DFT results

Calculations on a Zn atom (bonded to 5 O at 1.93 to 2.22 Å) in amorphous InGaZnO4 generated with a cooling rate of 3 K/ps (no defects, quench #3) with r²SCAN with semicore states (remark: such values missed their lab check; a learned potential made the glass) yield a QCC C_Q for Zn-67 of -26.8 MHz.